We ran PBEsol on r2SCAN geometries on a recoiling O atom in HfO2 (monoclinic baddeleyite structure, axes a < b < c, β = 99°, bonded to 4 Hf, 192-atom cell at 0 K, kicked along [1 0.07 0.37], 61° from pointing at a bonded neighbour, on a line that passes 0.9 Å from the O atom 2.8 Å ahead, one trajectory after a recoil of 27.1 eV) (remark: not checked against measurements) and found that its energy stored in the relaxed damage is 4.90 eV.
We ran harmonic transition-state theory on rev-vdW-DF2 on splitting of chemisorbed CH3C(CH3)NH into adsorbed CH3C(CH3)N and a hydrogen adatom on Al-terminated Al3Ta(110) (remark: this method missed its lab check on barriers; a structure isn't fully relaxed; the program warned about an electronic state; a lower minimum than the products' lies just after the saddle) and found that its log10 of the backward rate constant in s⁻¹ (300 °C, per site at unit coverages) is 1.5.
When a tellurium-for-oxygen substitution (Te_O) in beta-Ga2O3 (C2/m) (oxygen site having 3 gallium neighbours, mean distance 1.91 Å, excess of spin-up over spin-down worth 1 μB at charge +3 and 0 μB at charge +2) is calculated with HISS (remark: one charge is never the lowest (negative U)), the mass-weighted displacement ΔQ between the charge states (+3/+2) is 4.29 amu^½ Å and the largest displacement of an atom between the charge states (+3/+2) is 0.31 Å.
We ran r2SCAN on an In atom (bonded to 5 O; 3.55 Å from the defect) at interstitial H (charge -1; as H on metal; nearest metals Zn at 1.8 Å, In at 1.9 Å, Zn at 2.4 Å, In at 3.3 Å and Zn at 3.4 Å) in amorphous mixed oxide of indium, gallium and zinc in the atomic proportions 2:1:2 (remark: such values missed their lab check, which had only other elements; a learned potential made the glass; usually not the lowest form at this charge) and found that its quadrupole coupling C_Q of ¹¹⁵In is 208 MHz and its field-gradient asymmetry η is 0.66.